First-principles data

* (11$\bar{2}$0)-oriented InCu$_2$ScO$_4$ surface [P$\bar{3}$m1], 8.1-Å-thick slab: HSE06 EA 3.21 eV
* (001)-oriented rutile hafnium dioxide surface, 9.6-Å-thick slab: LDA theoretical bandgap 3.86 eV; vs experiment: HfO2 (phase not stated): band gap = 6.0 eV (gate oxide)
* (001)-oriented Cu$_3$Ni$_2$ surface [Immm], 19.0-Å-thick slab: PBEsol (remark: doubtful: it includes the strain energy of another functional's geometry) surface energy 3.13 J/m²
* Li5In4 [P-3m1], (10-10) surface, 8.2 Å film: PBEsol (remark: doubtful: the cells may differ in a second way, such as a distortion that only some of them made, so their differences needn't come from the stated change) surface energy 0.70 J/m²